Simulation summary

LAK predicts that La₃Pt₄Zn₄ [Immm, no. 71] (r2SCAN-optimized geometry with lattice parameters a < b < c) has an average carrier speed at the Fermi level of 4.92 ×10⁵ m/s. r²SCAN gives C15 CaPd₂ (at the r2SCAN equilibrium geometry) an average carrier speed at the Fermi level of 4.73 ×10⁵ m/s. r²SCAN gives tetragonal Cr₂B (at the r2SCAN equilibrium geometry) (remark: the lattice has imaginary phonons at 295 K in one or more functionals) an average carrier speed at the Fermi level of 3.26 ×10⁵ m/s. HSE06 predicts that Zr₅Pb₃ [P6₃/mcm, no. 193] (at the r2SCAN equilibrium geometry) has an average carrier speed at the Fermi level of 3.97 ×10⁵ m/s. HSE06 gives Nb₃B₃C [Cmcm, no. 63] (r2SCAN-relaxed structure, c < a < b) an average carrier speed at the Fermi level of 6.63 ×10⁵ m/s. PBEsol predicts that CaPtCd [Pnma, no. 62] (crystal structure from r2SCAN, cell edges b, a, c in order of increasing length) has an average carrier speed at the Fermi level of 6.87 ×10⁵ m/s. HSE06 gives ScAgSn [P-62m] (r2SCAN structure) an average carrier speed at the Fermi level of 4.15 ×10⁵ m/s. r²SCAN predicts that Zr9Ni11 [I4/m] (r2SCAN structure) has an average carrier speed at the Fermi level of 2.45 ×10⁵ m/s. PBEsol predicts that Re₇B₃ [P6₃mc, no. 186] (at the r2SCAN equilibrium geometry) has an average carrier speed at the Fermi level of 3.09 ×10⁵ m/s. LAK gives Y₃Cu₄Si₄ [Immm, no. 71] (r2SCAN-optimized geometry with lattice parameters a < b < c) an average carrier speed at the Fermi level of 6.13 ×10⁵ m/s. PBEsol predicts that MgIr₃Si₇ [R-3c, no. 167] (at the r2SCAN equilibrium geometry) has an average carrier speed at the Fermi level of 4.19 ×10⁵ m/s. r²SCAN gives LaPd2Ga [Pnma] (r2SCAN structure, axes c < b < a) an average carrier speed at the Fermi level of 3.79 ×10⁵ m/s. r²SCAN predicts that shandite-type Rh₃Pb₂Se₂ (at the r2SCAN equilibrium geometry) has an average carrier speed at the Fermi level of 3.67 ×10⁵ m/s. r2SCAN+SOC predicts that Lu6MoSb2 [P-62m] (r2SCAN structure) (remark: without dispersion, so weakly bound layers or chains may lie too far apart) has an average carrier speed at the Fermi level of 2.56 ×10⁵ m/s. r²SCAN predicts that YRh2 [Fd-3m] (r2SCAN structure) has an average carrier speed at the Fermi level of 4.55 ×10⁵ m/s. r²SCAN predicts that LiSnS₂ [R-3m, no. 166] (at the r2SCAN equilibrium geometry) (remark: the lattice has imaginary phonons at 295 K in one or more functionals) has an average carrier speed at the Fermi level of 5.20 ×10⁵ m/s. r2SCAN+SOC predicts that Cs₂AgAuCl₆ [Fm-3m, no. 225] (at the r2SCAN equilibrium geometry) (remark: without dispersion, so weakly bound layers or chains may lie too far apart) has an average carrier speed at the Fermi level of 5.92 ×10⁵ m/s. HSE06 gives Pd₅AlI₂ [I4/mmm, no. 139] (at the r2SCAN equilibrium geometry) (remark: without dispersion, so weakly bound layers or chains may lie too far apart) an average carrier speed at the Fermi level of 5.42 ×10⁵ m/s. r2SCAN+SOC gives Lu₂CoGa₈ [P4/mmm, no. 123] (at the r2SCAN equilibrium geometry) an average carrier speed at the Fermi level of 7.72 ×10⁵ m/s. HSE06 gives B2 NiAl [Pm-3m] (r2SCAN structure) an average carrier speed at the Fermi level of 10.5 ×10⁵ m/s. r2SCAN+SOC predicts that Sr₃In₁₁ [Immm, no. 71] (r2SCAN-optimized geometry with lattice parameters a < b < c) has an average carrier speed at the Fermi level of 7.66 ×10⁵ m/s. r²SCAN predicts that Ta₃AlC₂ [P6₃/mmc, no. 194] (at the r2SCAN equilibrium geometry) has an average carrier speed at the Fermi level of 4.90 ×10⁵ m/s. PBEsol predicts that LiSr₂Ge₃ [Pnnm, no. 58] (r2SCAN-relaxed structure, c < a < b) has an average carrier speed at the Fermi level of 5.12 ×10⁵ m/s. HSE06 predicts that ZrW₂ [Fd-3m, no. 227] (at the r2SCAN equilibrium geometry) has an average carrier speed at the Fermi level of 7.85 ×10⁵ m/s.